Simulation summary

KMoS$_2$ (P$\bar{1}$, no. 2), [100] axis strained uniaxially by -2% | DFT-PBE | electron band mass 0.56 m_e
ScInSi2O7 (C2), +2.25% shear strain between [010] and [001] | DFT-PBEsol | electron band mass 0.52 m_e
α-GaAsO4 (P3121), +2% biaxial strain in the (0001) plane | DFT-PBE | electron band mass 0.45 m_e
SnZrSe4 (I-4), +3% biaxial strain in the (001) plane, other dimensions held | DFT-PBE | electron band mass 0.66 m_e
ordered W$_{0.25}$Mo$_{0.75}$S$_2$, 2D slab, uniaxial strain of +4.5% parallel to the shortest primitive vector | DFT-PBEsol | electron band mass 0.39 m_e
ordered GeS$_{0.5}$Se$_{0.5}$, 2D slab | DFT-PBE | electron band mass 0.28 m_e
ordered Ga$_{0.5}$Al$_{0.5}$P (Cm, no. 8), uniaxial [010] strain of +2.4%, laterally clamped | DFT-r2SCAN | electron band mass 0.34 m_e
GeSi$_2$ (Cm, no. 8) | DFT-PBE (remark: doubtful) | electron band mass 0.29 m_e
Ba$_2$TiSnO$_6$ (P4/mmm, no. 123), biaxial ε$_∥$ = -0.8%, (100) plane | DFT-PBEsol (remark: doubtful) | electron band mass 0.65 m_e
zircon-type lanthanum orthovanadate, biaxial ε$_∥$ = +3%, (100) plane | DFT-PBEsol | electron band mass 1.22 m_e
RbSO2F (rubidium fluorosulfite) (P21/m, monoclinic), +2% biaxial strain parallel to (001) | DFT (LDA) (remark: doubtful) | electron band mass 1.91 m_e
Sc$_2$O$_2$Se (I4/mmm, no. 139) | DFT-PBE | electron band mass 2.94 m_e
cubic tripotassium bismuthide | MS2 | electron band mass 0.08 m_e
ordered GaP$_{0.4}$As$_{0.6}$ (R3m, no. 160) | PBE+D3(BJ) | electron band mass 0.07 m_e
ordered Sc$_{0.6}$In$_{0.4}$N (R$\bar{3}$m, no. 166), [0001] axis strained uniaxially by -1% | DFT-PBEsol | electron band mass 0.37 m_e
LuGa$_3$O$_6$ (Cm, no. 8) | mBJ | electron band mass 0.42 m_e